{"formula": "hafnon (HfSiO4)", "case": "complex formed by a Si-on-Hf antisite and a Si-on-Hf antisite, charge +2, spin 1, about C1 symmetry, nucleus: O with 1 Si at 1.59 Å and 1 Hf at 2.08 Å, 3.07 Å from the atom with the most spin", "xc": "DD-PBE0 on HSE06 geometries", "¹⁷O Fermi contact term [MHz]": -11.6, "¹⁷O anisotropic HFCC A_aniso (A∥ = A_iso + 2A_aniso) [MHz]": -1.99, "¹⁷O C_Q [MHz]": -3.26, "local spin population from Voronoi analysis [electrons]": 0.027}
{"formula": "cleavage of the Si–Si bond in the Si cluster model SiF3-Si(OH)3 by aqueous HF2⁻", "case": "1 M etchant, 3 more waters treated explicitly, associative channel", "xc": "PBE0-D3(BJ)/SMD//B3LYP-D4", "remark": "this method missed its lab check; the change with temperature is unreliable", "base-10 logarithm of the per-bond Eyring rate in s⁻¹ at 80 °C and an etchant concentration of 1 mol L⁻¹": 2.3}
{"formula": "*Ru(CH2CHCHCH2)(CO)3 → *Ru(CO)3 + *CH2CHCHCH2 on Ru(0001) (CH2CHCHCH2 precoverage 1.9 nm⁻²)", "case": "supercell area of 1.59 nm²", "xc": "rev-vdW-DF2", "remark": "this method missed its lab check on clean surfaces' barriers", "apparent activation barrier, referenced to the gas-phase reactant [eV]": -2.99, "TS energy shift, covered minus clean surface, gas-referenced [eV]": 0.92}
{"formula": "amorphous In-Ga-Zn oxide (In:Ga:Zn = 5:1:6)", "case": "Ga atom (neighbours O at 1.83, 1.86 and 1.88 Å; H at 1.57 Å; nearest metal In at 3.05 Å; 1.57 Å from the defect) at an O vacancy with one H 3.2 Å away (charge -1; as H on metal; the missing O was bonded to 1 In, 1 Ga and 1 Zn; the metals nearest to the vacant site are In at 1.7 Å, In at 2.0 Å, In at 2.3 Å, Zn at 2.3 Å and Zn at 3.7 Å)", "xc": "LAK on r²SCAN geometries", "remark": "such values missed their lab check; a learned potential made the glass; the structure isn't a minimum in HSE06; metals trap two of the electrons, and in HSE06 such forms are almost never as stable as charge +1", "⁷¹Ga quadrupolar coupling constant C_Q [MHz]": -17.4, "EFG asymmetry parameter η": 0.54}